{"formula": "Mo(110) with half a monolayer of O adsorbed at three-fold hollows in a (2×1) pattern", "case": "N atom (bonded to 2 H, and to 2 Mo of the surface) of intact adsorbed NH2, θ = 0.89 nm⁻²", "xc": "PBEsol ΔSCF on r2SCAN+rVV10 geometries", "remark": "not checked against measurements", "E_B(N 1s) + Φ(adsorbate-free surface) − E_B(N 1s of N bonded to 3 H in gas-phase NH₃) [eV]": -2.20}
{"formula": "monoclinic HfO₂", "sg": "P2₁/c, #14", "case": "Hf-site Ru, net magnetization 3 μB (q = +1), 2 μB (q = 0)", "xc": "HSE06", "remark": "such energies were too low in their lab check", "E_em for electron capture at q = +1 (vertical, if radiative) [eV]": 3.10, "vertical defect-to-conduction-band transition energy, initial charge 0 [eV]": 4.72}
{"formula": "wurtzite ZnO", "case": "Mg–Al complex (Mg_Zn–Al_Zn), charge +1, atom: Mg with 4 O at 1.95 to 2.01 Å, part of the defect", "xc": "PBEsol ΔSCF on r2SCAN geometries", "remark": "such values missed their lab check, which had only other elements; the frozen core may make Mg's shifts 10 to 20% too large", "ΔE_B(Mg 2p) relative to Mg_Zn (q = 0) [eV]": 0.58}
{"formula": "SiGe (F-43m) with Bi on 6.25% of the Ge sites (1.5×10²¹ cm⁻³)", "case": "ordered alloy, periodic array of neutral dopants, at the undoped r2SCAN lattice, no spin-orbit coupling", "xc": "HSE06 on r2SCAN geometries", "remark": "not checked against measurements", "free-electron-to-donor ratio n/N_D": 1, "calculated bandgap of the undoped material [eV]": 1.091}
{"formula": "O₂ interstitial in amorphous Ga-Zn oxide with a cation ratio of Ga:Zn = 5:1", "case": "next to a cavity, relaxed structure at charge 0: triplet O₂ bound to Zn through one O at 2.46 Å, second O not metal-bound, E_F at CBM, vs. O₂(g)", "xc": "HISS", "remark": "a learned potential made the glass; not checked against measurements, and a related check on crystals missed; without dispersion; one site in one model", "ΔE_f (charge 0) [eV]": 1.54, "ΔE_f (charge -1) [eV]": 0.06, "ΔE_f (charge -2) [eV]": -1.40}
{"formula": "gaseous SnF2Br2⁻", "case": "doublet, anion of: dibromodifluorotin", "xc": "ωB97X-D3(BJ)", "Sn Hirshfeld charge [e]": 0.40, "charge on each fluorine atom by Hirshfeld partitioning [e]": -0.35, "charge on each bromine atom by Hirshfeld partitioning [e]": -0.35, "spin population (Hirshfeld) of the tin atom": 0.41, "Hirshfeld spin density on each fluorine atom": 0.04, "Hirshfeld spin density on each bromine atom": 0.26}
{"formula": "MoP", "sg": "P-6m2, #187", "case": "self-supporting film (orientation (0001), thickness 1.43 nm), 9 atomic planes, top and bottom surfaces terminated by molybdenum", "xc": "PBEsol on rescaled r2SCAN geometries", "electronic density of states at the Fermi energy, N(E_F) [states/(eV atom)]": 0.633}
{"formula": "As DB with three Ga back bonds near the HfO₂/(110) GaAs interface", "case": "1.3 Å into the GaAs from interface 1, the upper (110) face of GaAs against HfO2, total charge 0, reaction: As• + H2 → As-H + H", "xc": "LC-ωPBE", "remark": "one path at one site in one model; the released atom ends up bonded, not free; an end point may not be fully relaxed; not checked against measurements", "energy of the transition state relative to the neutral passivated site alone and a free H atom [eV]": -0.32, "energy of the final state relative to the neutral passivated site alone and a free H atom [eV]": -0.51}